DFT results

1. Si(100)(2×1) with 0.5 ML NH2 and 0.5 ML H paired on each dimer, with NH2 confined to one side of the row, surface Si atom (bonded to 3 Si, and to F of the adsorbate; 2.8 Å below the adsorbate-free surface's top heavy atom) beside reacted NF3 (split into N (on Si) and 3 × F (on Si)), surface coverage 0.85 nm⁻²: r2SCAN ΔSCF on r2SCAN+rVV10 geometries (remark: other products may be lower) Si 2p3/2 core ionization energy (relative to the vacuum level of the surface with no adsorbate, calibrated using one experimental peak) 104.33 eV, ΔBE(Si 2p3/2) vs. the substrate peak 1.08 eV, ΔBE_initial(Si 2p3/2) vs. substrate peak 0.78 eV, Si 2p3/2 final-state shift vs. the substrate line 0.30 eV